Calculated properties

crystal, symmetry, case, method, remark, result
"initially bare α-Al2O3(0001), then modified (O replaced by 2 Cl: 2.9 per nm²)", -, "recoil ejection of Cl from the surface, kick along the outward normal to the Cl atom, which has 2 Cl-Al bonds to the surface and lies 0.24 Å below the highest atom, 1.37 nm² cell at 0 K", PBEsol on r²SCAN geometries, not checked against measurements, rigid dissociation energy for loss of neutral Cl (no atoms relaxed) 5.80 eV
shorted capacitor of monoclinic (P21/c) Hf0.5Zr0.5O2 (001) between RuAl(110) electrodes, -, "8 cation planes thick, ordered alloy, clamped to the polar phase's lattice, twofold axis a along the polar phase's long axis, CsCl-type RuAl strained to fit the film, abrupt single-domain model", r²SCAN+rVV10, not checked against measurements, magnitude of the normal component of the electric field within the film 0.0 MV/cm
AlH(CH₃)Cl adsorbed on Al/Cu-terminated θ-CuAl₂(101), -, -, optB88-vdW//rev-vdW-DF2, the same calculation in rev-vdW-DF2 missed its lab check on binding energies, free energy of adsorption with harmonic vibrational contributions at 200 °C and 10 Pa -0.12 eV; free energy of adsorption with harmonic vibrational contributions at 300 °C and 10 Pa 0.15 eV; free energy of adsorption with harmonic vibrational contributions at 400 °C and 10 Pa 0.41 eV
sodium at the coincidence-lattice interface of copper (111) with the nitrogen-terminated (111) face of TiN, -, "Cu replaced by a solute atom 0.8 Å from the interface, coverage one solute per 0.66 nm², 4 and 3 surface cells matched, relative rotation 30°, TiN strained -2.4% and -2.4%", DFT (r2SCAN), "not checked against measurements; an idealized interface, with no sites tried inside the TiN; the two sides sheared, so it depends on the coverage", segregation energy relative to a substitutional site in bulk Cu (negative = favorable segregation) -1.25 eV
wurtzite ZnO:Sc with 8.33% cation-site substitution and 4.17% of cation sites vacant for charge compensation, -, "zero external stress, random alloy modelled by one Zn₄₂Sc₄O₄₈ SQS", hybrid DFT (HSE06), not checked against measurements; functionals disagree widely, electromechanical coupling factor kt² 33.3 %
cubic RhAl, "Pm3̄m, cubic", "tantalum-for-aluminum substitution (Ta_Al), rich limits from the elemental reference phases or the onset of spontaneous vacancy formation, neglecting secondary compound phases", DFT (r2SCAN), not checked against measurements; may not be converged with the cell's size, "solution energy of Ta under Rh-rich conditions, relative to bulk Ta -0.17 eV; solution energy of Ta under Al-rich conditions, relative to bulk Ta 1.61 eV"
"Si(OH)₃–CH₃ + HF₂⁻(aq) (Si–C cleavage, low-k SiCOH cluster model)", -, "2 additional explicit H₂O, etchant at 1 mol L⁻¹, associative reaction path", LC-ωPBE-D3(BJ)/SMD//B3LYP-D4, this method missed its lab check; the change with temperature is unreliable, "log₁₀(k_TST/s⁻¹) per bond (80 °C, [etchant] = 1 M) -12.2"
GeO₂ film on the Ge(001) substrate, -, O atom (bonded to 1 Ge at 1.65 Å; 0.0 Å from the defect's centre; 5.1 Å into the amorphous GeO2 from the interface) at an O dangling bond (backed by one Ge) (charge -1; 5.1 Å into the amorphous GeO2 from the interface) in a stack, r²SCAN ΔSCF on HSE06 geometries, atoms' shifts narrowly missed their lab check; one small model of the interface, core-level shift (CLS) of O 1s from its mean binding energy inside the pristine (defect-free) amorphous GeO₂ -3.86 eV
polar orthorhombic (Pca21) ZrO2 with Y on 6.25% of the cation sites and V on 6.25% of the cation sites, -, "stress-free, one quasi-random Zr28Y2V2O64 cell, single domain, axis 1 the long one and 3 along the polarization as counted from fluorite", hybrid DFT (HSE06), not checked against measurements; the polar phase is strongly distorted; functionals disagree widely, "effective piezoelectric coefficient d33,f of a clamped film along c -0.83 pm/V"
C on Si's site near the interface of SiO2 on the polar faces of 4H-SiC, -, "0.9 Å into the amorphous SiO2 from interface 2, the C face, (000-1), of 4H-SiC against SiO2, at a site bonded to 1 C + 3 O", TASK, one site in one model; the same calculation in HSE06 missed its lab check, effective U for charge state -1 -1.12 eV
gas-phase reaction WF6 + Si(OOH)(OSiH3)3 → W(OOSi(OSiH3)3)F5 + HF, -, second reactant: a molecular model of a hydroperoxide; surface modeled: silica, ωB97M-V//ωB97X-D3(BJ), "not checked against measurements; the new group bends back onto the metal, which a surface may not allow", Δ_rH(298 K) 7.5 kJ/mol; Gibbs free energy of reaction at 100 °C and 1 bar 22.6 kJ/mol; Gibbs free energy of reaction at 200 °C and 1 bar 27.1 kJ/mol; Gibbs free energy of reaction at 300 °C and 1 bar 31.6 kJ/mol; Gibbs free energy of reaction at 400 °C and 1 bar 36.1 kJ/mol
the reaction Ru(Me-amd)(CO)* → Ru(CO)* + Me-amd* on Al/Ru-terminated RuAl(110), -, "Me-amd: N,N'-dimethylacetamidinate", r²SCAN+rVV10//rev-vdW-DF2, this method puts whole depositions too far uphill; the slab's lower magnetic state isn't used, energy of reaction with all species adsorbed separately 0.59 eV
HfZrO₄, "Pc, monoclinic", "scandium-vacancy pair (Sc_Hf–V_O), polar orthorhombic phase, Hf and Zr in alternate (001) planes, charge +2, spin 1/2, on the O site with 2 Hf and 1 Zr at a mean 2.11 Å, about C1 symmetry, nucleus: Zr with 7 O at 2.09 to 2.22 Å, 2.17 Å from the atom with the most spin", hybrid DFT (HSE06), the isotropic part lacks core polarization, "b(⁹¹Zr) (axial hf coupling, A∥ = a + 2b) 0.56 MHz"
SiC, F-43m, "Al on Si's site at the C core of the 90° Shockley partial, Burgers vector 1/6⟨112⟩, line along ⟨110⟩, glide plane (111), core structure: glide set, with the double-period reconstruction, one defect per 12.3 Å of line", HSE06 on r²SCAN geometries, not checked against measurements, "ground-state charge of the core-segregated defect with E_F at the middle of the band gap -1 e; thermodynamically stable defect charge state in bulk, midgap Fermi level -1 e"
"Si₂H₆* → SiH₃SiH₂* + H* on tetragonal MoSi₂(112), Si-terminated, 1.8 C₆H₆ nm⁻² precoverage", -, cell cross-section 1.65 nm^2, r²SCAN+rVV10//rev-vdW-DF2, not checked against measurements; an adsorbed state may be short-lived, energy of reaction with all species adsorbed separately -0.78 eV
interstitial B in amorphous Ni₅₀Ta₅₀, -, "largest interstitial voids as initial sites, relaxed, arithmetic mean over sites", DFT (r2SCAN), not checked against measurements; a learned potential made the glass, insertion energy relative to bulk B -0.99 eV; E_sol at the TS of the minimum-barrier hop (vs. bulk B) 0.10 eV
(010) β-Ga₂O₃ hydroxylated to 5.8 bridging and 5.8 terminal OH/nm², -, "C atom (in C5H7O2; bonded to H and 2 C) of reacted acetylacetone (enol) (split into C5H7O2 (on Ga) and H (on O)), adsorption density 0.73 nm⁻²", r²SCAN ΔSCF on r²SCAN+rVV10 geometries, not checked against measurements; other products may be lower, C 1s CLS vs. gaseous acetylacetone (C site bonded to H and 2 C) -0.70 eV; initial-state part of the C 1s shift (relative to C bonded to H and 2 C in gaseous Hacac) 0.44 eV; final-state (screening) part of the C 1s shift (relative to C bonded to H and 2 C in gaseous Hacac) -1.14 eV
"SiH₂Cl₂* → SiH₂Cl* + Cl* on Co-precovered, Si-terminated CoSi₂(111) (5.4 Co/nm²)", -, cell cross-section 1.12 nm^2, RPBE//rev-vdW-DF2, "the barrier may be far too high, as the path may not begin at the reactant's lowest pose; the program warned about an electronic state", reverse E_a relative to isolated adsorbed products 2.02 eV; E_TS − E(gas-phase reactant) 0.37 eV
bare Rh(111), -, "reaction Cl* + SiMe3* → SiMe3Cl (ligand's removal by a reducing agent's fragment; following SiMe3Cl → SiMe3* + Cl*; the grafted Si is bonded to one Rh of the surface), 0.99 nm² cell", rev-vdW-DF2//r²SCAN+rVV10, not checked against measurements; its electronic state is in doubt; r2SCAN+rVV10's magnetism here may be an artefact, "reaction energy ΔE_r to the isolated products 1.51 eV; reaction energy, final state = products on the surface before desorption 0.84 eV; desorption energy of the volatile product 0.67 eV"
reactant complex of the gas-phase ligand exchange MoCl5 + Al(N(CH3)2)3 → Mo(N(CH3)2)Cl4 + Al(N(CH3)2)2Cl, -, total electron spin 1/2, r²SCAN-D4//ωB97X-D3(BJ), not checked against measurements, "enthalpy minus the summed enthalpies of the isolated reactants, all at 298 K -78.7 kJ/mol"
Si dangling bond (two Si and one O back bonds) near the interface of HfO₂ on Si(001) with a SiO₂ interlayer, -, "0.6 Å into the Si from interface 1, the upper (001) face of Si against SiO2, total charge +1, reaction: Si-H → bare Si + H in a nearby bond", r²SCAN + transition-state theory with a kT/h prefactor, one path at one site in one model; the products have a lower arrangement; the same calculation in HSE06 missed its lab check, "log10(k_reverse [s⁻¹]) at 125 °C, incl. ZPE 6.8; log10(k_reverse [s⁻¹]) at 400 °C, incl. ZPE 9.5"
Pb substituting for Sn in free-standing monolayer 1T-SnSe₂, -, -, rev-vdW-DF2, "a lower bound, as the guest's own compounds aren't counted; not checked against measurements", "E_form of the neutral defect, Sn-rich, Pb reference: fcc bulk 1.04 eV; E_form of the neutral defect, Se-rich, Pb reference: fcc bulk 0.23 eV"
low-cristobalite SiO₂(101) (single-silanol coverage: 4.9 nm⁻²), -, "band of the O-H stretch of weakly hydrogen-bonded OH bonded to Si (one mode per cell) at the reacting site before the step Ge-O-H* + Hf(NMe2)4 → Ge-O-Hf(NMe2)3* + HNMe2 (earlier: GeCl4 binds at O-H and loses Cl as HCl, then H2O replaces the grafted group's Cl with OH, releasing HCl (three times)), supercell cross-section 1.6 nm²", DFT-PBEsol, not checked against measurements, "integrated IR absorption intensity per cell, polarised along the surface normal 2.5 km/mol"
"loss of one O atom from adsorbed MoOCl₄ to the Mo(110) surface, leaving MoCl₄* and O*, at a CO precoverage of 10.7 per nm²", -, cell cross-section 1.12 nm^2, rev-vdW-DF2, "this method missed its lab check on clean surfaces' barriers; it may split as it lands; a ligand has nearly left the adsorbed molecule; the layer rearranges into a higher form than its reference, and a lower one may exist; only an estimate, as no saddle converged", reverse E_a relative to isolated adsorbed products 1.67 eV
single Hf atom adsorbed on the Cl-passivated Si(100)-2×1 surface with one Cl per dimer atom, -, -, rev-vdW-DF2, "the same calculation in r2SCAN+rVV10 missed its lab check on barriers; the adatom is only metastable, as it can enter the surface; the adatom is metastable, as it's lower once it enters or rearranges the surface; it may sink or react before it hops; it lies within the top layers, so is no ordinary adatom; probably depends on the cell's size; assumes that the spin changes freely along the path", "surface migration energy by the hopping mechanism, easiest direction 0.382 eV"
gas-phase reaction MoCp2 + B(OH)(OSiH3)2 → MoH(OB(OSiH3)2)Cp2, -, second reactant: a molecular model of boron's hydroxyl; surface modeled: silica, ωB97X-D3(BJ), -, molar activation entropy from infinitely separated reactants along the singlet reaction path at 1 bar and 298 K -202.6 J/(mol K); ZPE contribution to ΔH‡ relative to the separated reactants on the singlet surface -2.4 kJ/mol
"ZrO₂:(La,V) in the polar Pca2₁ phase, on 9.38% and 9.38% of cation sites respectively", -, "0 GPa, one Zr₂₆La₃V₃O₆₄ quasirandom supercell, spatially uniform +P to −P switching, cross-plane oxygen motion through Pbcm", r²SCAN+rVV10, the polar phase is strongly distorted, transition-state volume per cation 33.85 Å3; theoretical E_g (at the transition state) 2.09 eV
V_O + H near the Si₄O₅N₂/Si(001) interface, -, "within non-crystalline Si₄O₅N₂, 4.7 Å from interface no. 1", DFT (r2SCAN), one site in one model; the defect moves or rebonds away from this site; its rebonding leaves an atom further out short of a bond; the passivant doesn't stay bonded at the defect; its depth differs with its charge; not checked against measurements, "binding energy with respect to atomic H (positive = exothermic binding), q = +2 → +2 2.24 eV"
β-Si₃N₄(0001) surface terminated with 6.0 NH₂ and 6.0 NH per nm², -, "band of the antisymmetric N-H stretch of weakly hydrogen-bonded NH2 bonded to Si (2 modes per cell) at the reacting site after the step Ru(dmbd)(CO)3 → Ru(dmbd)(CO)2* + CO (dmbd = 2,3-dimethylbutadiene), supercell cross-section 1.5 nm²", r²SCAN+rVV10, not checked against measurements; the product may have lower forms, "integrated IR absorption intensity per cell, polarised along the surface normal 1.3 km/mol"
monoclinic InGaZnO₄, "P2/m, monoclinic", "gallium-zinc pair (Ga_Zn–Zn_Ga), cation-ordered structure, total magnetic moment 1 μB for q = +1 and 0 μB for q = 0, metastable configuration at q = 0", DFT (r2SCAN), one charge would lose its carrier to a band; from an extrapolated curve; such values missed their lab check, "E_rel (q = +1, from the q = 0 geometry) 0.35 eV; Huang–Rhys factor for lattice relaxation after the charge-state change 0 → +1, evaluated in charge state +1 7.0"
N_i near the SiO₂/Si₃N₄ interface, -, "1.2 Å from interface 1 in a-SiO₂, bonded to 1 N for q = +3 and to 3 Si for q = -3", hybrid DFT (HSE06), one site in one model; its rebonding leaves an atom further out short of a bond; this method missed its lab check, "isotropic N-14 hyperfine coupling constant of the atom with the largest spin density, charge state +2 19.9 MHz"
GaAs, -, "iron interstitial (Feᵢ), ground-state configuration in each charge state", hybrid DFT (HSE06), -, transition level ε(2+/+) measured from the VBM 0.20 eV; pressure coefficient of ε(+2/+1) − E_V -51 meV/GPa; rate of change with pressure of E_C − E_T for the (+2/+1) level 168 meV/GPa